GGA-PBE run on tetragonal Ga-Al compound GaAl2 (space group I4/mmm), uniaxially strained by +0.8% along [100] (remark: doubtful: the k-mesh, or the interpolation on it, may be too coarse) finished: density of states within about 0.2 eV of the Fermi energy = 0.348 states/eV per atom, average Fermi velocity = 13.30 10⁵ m/s
LDA run on hexagonal WS2 (tungsten sulfide) (space group P63/mmc), at the lattice parameters of WSe2 finished: calculated Eg (direct) = 1.353 eV; vs observed: unstrained WS2 (P63/mmc): smallest direct gap = 2.0 eV (300 K, A exciton transition energy, exciton binding not added)
r2SCAN+rVV10 run on trigonal SnHg2SeTe2 (space group P3m1) finished: density of states within about 0.2 eV of the Fermi energy = 0.244 states/eV per atom
GGA-PBEsol run on tetragonal ordered Zr0.5Ti0.5N (space group P4/mmm) finished: density of states within about 0.2 eV of the Fermi energy = 0.400 states/eV per atom, average Fermi velocity = 7.581 10⁵ m/s
PBE+D3(BJ) run on HfZr3Se8 (space group P-3m1), +1.6% biaxial strain in the (0001) plane finished: a = 7.588 Å, lattice parameter c = 6.007 Å, mass per unit volume = 6.008 g cm⁻³, nearest-neighbor distance averaged over all atoms = 2.687 Å, d_min(Hf–first shell) = 2.681 Å, longest center-to-vertex distance in the Hf coordination polyhedron = 2.681 Å
GGA-PBE run on HfZrPdP (space group P21/m) finished: heat of formation = -0.94 eV per atom
HSE run on ScSbSe2Te, isolated sheet, biaxial in-plane strain ε = +2% finished: calculated Eg (direct) = 1.134 eV
GGA-PBE run on orthorhombic GaAl2NP2 (space group Imm2), at the lattice parameters of GaAl2NAs2 finished: calculated Eg (direct) = 0.419 eV